Calculated properties

MgCl2(10-14), reaction Mg(tfac)* + Cl* + Htfac(g) → Mg(tfac)2* + HCl(g) (tfac = trifluoroacetylacetonate) at a top Mg atom (originally bonded to 5 Cl), 1.56 nm² cell
functional: r2SCAN+rVV10
remark: not checked against measurements
ligand uptake energy (negative = exothermic): -0.23 eV

YF3(010) with an extra YF3 formula unit, reaction Y* + F* + Sn(acac)2(g) → Y(acac)* + SnF(acac)(g) at the added Y atom (originally bonded to 6 F), 1.66 nm² cell
functional: RPBE//r2SCAN+rVV10
remark: not checked against measurements
ligand uptake energy (negative = exothermic): -0.53 eV

fluorinated m-HfO2(-111), F areal density 18.3 × 10¹⁴ cm⁻², reaction Hf(OiPr)* + F* + iPrOH(g) → Hf(OiPr)2* + HF(g) at a top Hf atom (originally bonded to 6 F; already out on the surface, 6.3 Å from its lattice site), in a rebuilt form of the surface, 1.31 nm² cell
functional: HSE06-D3(BJ)//r2SCAN+rVV10
remark: not checked against measurements; a state may be metastable; includes a rearrangement of the surface; the surface has many rebuilt forms, and lower ones may exist; the surface is metastable, as it has a lower form
ligand uptake energy (negative = exothermic): -0.30 eV

amorphous HfOF2, reaction Hf* + F* + HI(g) → HfI* + HF(g) at a top Hf atom (originally bonded to 6 F), 1.39 nm² cell
functional: HSE06-D3(BJ)//r2SCAN+rVV10
remark: not checked against measurements; one site of one small amorphous model
ligand uptake energy (negative = exothermic): 0.26 eV

6-fold site of α-AlF3(01-12), reaction Al(acnac)* + F* + Hacnac(g) → Al(acnac)2* + HF(g) (acnac = 4-iminopent-2-en-2-olate) at a top Al atom (originally bonded to 6 F), 1.92 nm² cell
functional: rev-vdW-DF2//r2SCAN+rVV10
remark: not checked against measurements; a state may be metastable
ligand uptake energy (negative = exothermic): 0.16 eV

(101) facet of ZnF2, reaction Zn* + F* + Sn(acac)2(g) → Zn(acac)* + SnF(acac)(g) at a top Zn atom (originally bonded to 5 F), 1.32 nm² cell
functional: r2SCAN+rVV10
remark: not checked against measurements
ligand uptake energy (negative = exothermic): -0.74 eV

(111) facet of CdF2, reaction Cd* + F* + HCOOH(g) → Cd(HCOO)* + HF(g) at a top Cd atom (originally bonded to 7 F), 1.50 nm² cell
functional: HSE06-D3(BJ)//r2SCAN+rVV10
remark: not checked against measurements; a state may be metastable
ligand uptake energy (negative = exothermic): -0.30 eV

(101) facet of anatase TiO2, fluorinated with 10.3 F per nm², reaction Ti* + F* + SiI4(g) → TiI* + SiFI3(g) at a top Ti atom (originally bonded to 4 O and 2 F), 1.16 nm² cell
functional: RPBE//r2SCAN+rVV10
remark: not checked against measurements
ligand uptake energy (negative = exothermic): -0.10 eV

GaF3(01-12) at its fivefold site, reaction GaBr2* + F* + HBr(g) → GaBr3* + HF(g) at a top Ga atom (originally bonded to 5 F), 2.01 nm² cell
functional: r2SCAN+rVV10
remark: not checked against measurements; a state may be metastable
ligand uptake energy (negative = exothermic): 0.90 eV

amorphous ZrF4, reaction Zr* + F* + HNMe2(g) → Zr(NMe2)* + HF(g) at a top Zr atom (originally bonded to 6 F), 1.39 nm² cell
functional: RPBE//r2SCAN+rVV10
remark: not checked against measurements; one site of one small amorphous model
ligand uptake energy (negative = exothermic): 0.99 eV

(110) face of alpha-PdCl2, reaction Pd(N2H4)* + N2H4(g) → Pd(N2H4)2* at a top Pd atom (originally bonded to 4 Cl), 1.55 nm² cell
functional: rev-vdW-DF2//r2SCAN+rVV10
remark: not checked against measurements
ligand uptake energy (negative = exothermic): -1.83 eV

(01-12) facet of InF3, reaction In* + DME(g) → In(DME)* (DME = 1,2-dimethoxyethane) at a top In atom (originally bonded to 6 F), 1.17 nm² cell
functional: ωB97M-V//r2SCAN+rVV10
remark: not checked against measurements
ligand uptake energy (negative = exothermic): -1.39 eV